Calculated properties

Calculations on Ti-doped Σ9 (114)[1$\bar{1}$0] symmetric tilt grain boundary of fcc Ir (one segregated atom for every 1.25 nm² of boundary) with RPBE (remark: the same calculation in r2SCAN missed its lab check) yield an E$_{seg}$,min (from a bulk Ir substitutional site, negative if bound) of -0.42 eV.